| formula | symmetry | functional | remark | result | measured |
|---|---|---|---|---|---|
| Cl$_6$CrCs$_2$K | #225 | HSE06 | the magnetic order is undecided | largest local moment 2.76 μ_B; μ$_{0M}$ 0.00 T; ferromagnetic stabilization energy relative to the lowest competing magnetic order 0.0 meV per magnetic atom | - |
| PbScTi$_2$ | #63 | r2SCAN | - | largest local moment 1.37 μ_B; μ$_{0M}$ 0.00 T; magnitude of the spin polarisation of the Fermi-level density of states 0.00 % | - |
| N$_3$Y$_4$ | #166 | r2SCAN | - | largest local moment 0.08 μ_B; μ$_{0M}$ 0.00 T; magnitude of the spin polarisation of the Fermi-level density of states 0.00 % | - |
| B$_3$CoCr | #63 | r2SCAN | - | largest local moment 1.68 μ_B; μ$_{0M}$ 0.00 T; magnitude of the spin polarisation of the Fermi-level density of states 0.00 %; ferromagnetic stabilization energy relative to the lowest competing magnetic order -34 meV per magnetic atom | - |
| GeSi$_2$Ti$_5$ | #140 | r2SCAN | - | largest local moment 0.44 μ_B; μ$_{0M}$ 0.00 T; magnitude of the spin polarisation of the Fermi-level density of states 0.00 %; ferromagnetic stabilization energy relative to the lowest competing magnetic order -17 meV per magnetic atom | - |
| FeNi$_2$O$_6$Sb | #146 | r2SCAN | - | largest local moment 3.85 μ_B; μ$_{0M}$ 0.00 T; ferromagnetic stabilization energy relative to the lowest competing magnetic order -47 meV per magnetic atom | - |
| CoSi$_2$Ta$_2$ | #12 | r2SCAN+rVV10 | - | largest local moment 0.60 μ_B; μ$_{0M}$ 0.00 T; magnitude of the spin polarisation of the Fermi-level density of states 0.00 %; ferromagnetic stabilization energy relative to the lowest competing magnetic order -20 meV per magnetic atom | - |
| MnSSe$_4$Zn$_4$ | #44 | r2SCAN | - | largest local moment 4.19 μ_B; μ$_{0M}$ 0.00 T; ferromagnetic stabilization energy relative to the lowest competing magnetic order -50 meV per magnetic atom | - |
| μ-Co$_7$Mo$_6$ | - | r2SCAN | the magnetic order is undecided | largest local moment 1.91 μ_B; μ$_{0M}$ 0.81 T; magnitude of the spin polarisation of the Fermi-level density of states 13 %; ferromagnetic stabilization energy relative to the lowest competing magnetic order 3 meV per magnetic atom | - |
| YZr | #57 | r2SCAN | - | largest local moment 0.12 μ_B; μ$_{0M}$ 0.04 T; magnitude of the spin polarisation of the Fermi-level density of states 9 %; ferromagnetic stabilization energy relative to the lowest competing magnetic order 8 meV per magnetic atom | - |
| Ge$_3$V$_5$ | #140 | r2SCAN | - | largest local moment 1.05 μ_B; μ$_{0M}$ 0.00 T; magnitude of the spin polarisation of the Fermi-level density of states 0.00 %; ferromagnetic stabilization energy relative to the lowest competing magnetic order -20 meV per magnetic atom | - |
| CoMn$_3$Si | #198 | r2SCAN | the magnetic order is undecided | largest local moment 3.56 μ_B; μ$_{0M}$ 0.64 T; magnitude of the spin polarisation of the Fermi-level density of states 27 %; ferromagnetic stabilization energy relative to the lowest competing magnetic order -60 meV per magnetic atom | - |
| ZrTaO4 | P21/c | HSE06 | - | largest local moment 0.35 μ_B; μ$_{0M}$ 0.00 T; ferromagnetic stabilization energy relative to the lowest competing magnetic order -20 meV per magnetic atom | - |
| YCoBC | P4/nmm | r2SCAN | - | largest local moment 1.32 μ_B; μ$_{0M}$ 0.00 T; magnitude of the spin polarisation of the Fermi-level density of states 0.00 %; ferromagnetic stabilization energy relative to the lowest competing magnetic order -16 meV per magnetic atom | - |
| Mo$_2$O$_6$W | #14 | HSE06 | - | largest local moment 0.54 μ_B; μ$_{0M}$ 0.01 T | - |
| Y5Cu2Te2 | Cmce | r2SCAN+rVV10 | the magnetic order is undecided | largest local moment 0.10 μ_B; μ$_{0M}$ 0.04 T; magnitude of the spin polarisation of the Fermi-level density of states 22 % | - |
| CoTc | #123 | r2SCAN | - | largest local moment 1.36 μ_B; μ$_{0M}$ 0.67 T; magnitude of the spin polarisation of the Fermi-level density of states 34 %; ferromagnetic stabilization energy relative to the lowest competing magnetic order 67 meV per magnetic atom | - |
| FeCo7 | Fm-3m | r2SCAN | - | largest local moment 2.93 μ_B; μ$_{0M}$ 2.06 T; magnitude of the spin polarisation of the Fermi-level density of states 59 %; ferromagnetic stabilization energy relative to the lowest competing magnetic order 162 meV per magnetic atom | - |
| O$_6$VY$_3$ | #73 | r2SCAN | the magnetic order is undecided | largest local moment 1.58 μ_B; μ$_{0M}$ 0.17 T; ferromagnetic stabilization energy relative to the lowest competing magnetic order 0.0 meV per magnetic atom | - |
| MgFe2O4 | P4122 | r2SCAN | - | largest local moment 3.79 μ_B; μ$_{0M}$ 0.00 T; ferromagnetic stabilization energy relative to the lowest competing magnetic order -327 meV per magnetic atom | MgFe2O4 (magnesioferrite, Fd-3m): saturation magnetisation 0.138 T; MgFe2O4 (spinel, Fd-3m): ordered moment 2.48 μB (for Fe, Fe3+ on octahedral B site, 14 mol% Mg on A sites, neutron diffraction) |
| ζ-Mn$_2$N | #60 | r2SCAN | - | largest local moment 3.20 μ_B; μ$_{0M}$ 0.00 T; magnitude of the spin polarisation of the Fermi-level density of states 0.00 %; ferromagnetic stabilization energy relative to the lowest competing magnetic order -184 meV per magnetic atom | ordered moment 1.6 μB (orthorhombic, for Mn, 120 K) |
| Li$_4$O$_{12}$V$_7$ | #12 | r2SCAN+U | - | largest local moment 2.08 μ_B; μ$_{0M}$ 0.00 T; ferromagnetic stabilization energy relative to the lowest competing magnetic order -90 meV per magnetic atom | - |
| GaO$_4$Os | #109 | r2SCAN | - | largest local moment 1.19 μ_B; μ$_{0M}$ 0.00 T; ferromagnetic stabilization energy relative to the lowest competing magnetic order -162 meV per magnetic atom | - |
| Al$_3$Mn$_4$Ti$_2$ | #164 | r2SCAN | - | largest local moment 3.11 μ_B; μ$_{0M}$ 0.00 T; magnitude of the spin polarisation of the Fermi-level density of states 0.00 % | - |
| Ba$_2$CrNbO$_6$ | #194 | r2SCAN+U | - | largest local moment 2.33 μ_B; μ$_{0M}$ 0.00 T; ferromagnetic stabilization energy relative to the lowest competing magnetic order -61 meV per magnetic atom | - |
| Tm12Fe3In2 | I4/mmm | r2SCAN | 4f moments left out | largest local moment 2.61 μ_B; μ$_{0M}$ 0.00 T; magnitude of the spin polarisation of the Fermi-level density of states 0.00 %; ferromagnetic stabilization energy relative to the lowest competing magnetic order -7 meV per magnetic atom | - |
| Mn$_2$P$_2$Ra | #139 | r2SCAN | - | largest local moment 3.75 μ_B; μ$_{0M}$ 0.00 T; ferromagnetic stabilization energy relative to the lowest competing magnetic order -509 meV per magnetic atom | - |
| CuPd$_6$U | #123 | r2SCAN | - | largest local moment 1.54 μ_B; μ$_{0M}$ 0.00 T; magnitude of the spin polarisation of the Fermi-level density of states 0.00 %; ferromagnetic stabilization energy relative to the lowest competing magnetic order -20 meV per magnetic atom | - |
| Fe$_6$GeTc | #65 | r2SCAN | - | largest local moment 2.89 μ_B; μ$_{0M}$ 1.88 T; magnitude of the spin polarisation of the Fermi-level density of states 1 %; ferromagnetic stabilization energy relative to the lowest competing magnetic order 32 meV per magnetic atom | - |
| Ge$_3$Ti$_4$V | #140 | r2SCAN | - | largest local moment 0.90 μ_B; μ$_{0M}$ 0.00 T; magnitude of the spin polarisation of the Fermi-level density of states 0.00 %; ferromagnetic stabilization energy relative to the lowest competing magnetic order -27 meV per magnetic atom | - |
| ThCr2Si2-type KNi$_2$Se$_2$ | - | r2SCAN | - | largest local moment 0.97 μ_B; μ$_{0M}$ 0.27 T; magnitude of the spin polarisation of the Fermi-level density of states 32 %; ferromagnetic stabilization energy relative to the lowest competing magnetic order 6 meV per magnetic atom | - |
| Fe$_2$Mo$_6$O$_{24}$Rb$_2$Ti | #2 | r2SCAN+U | - | largest local moment 4.02 μ_B; μ$_{0M}$ 0.00 T; ferromagnetic stabilization energy relative to the lowest competing magnetic order -3 meV per magnetic atom | - |